Calculations on the recoil ejection of Re from the surface of pristine rhenium (0001) surface (kick along the outward normal to the Re atom, which has 9 Re-Re bonds to the surface and is outermost, 0.79 nm² cell at 0 K, one trajectory after a recoil of 11.34 eV) with r²SCAN molecular dynamics yield a local magnetic moment in the atomic spheres of the Re at 167.72 fs of 4.71 μ_B, a local magnetic moment in the atomic spheres of the Re at 215.72 fs of 4.69 μ_B and a local magnetic moment in the atomic spheres of the Re at 275.72 fs of 4.67 μ_B.